Simulation summary

Formula  Symmetry  Case  Theory  Volume per atom [Å³ per atom]
LaAl4  I4/mmm  -  PET-OMat-S (machine-learned potential)  21.3
TaWN2  Pmm2  +3% biaxial strain in the (100) plane  rev-vdW-DF2  10.9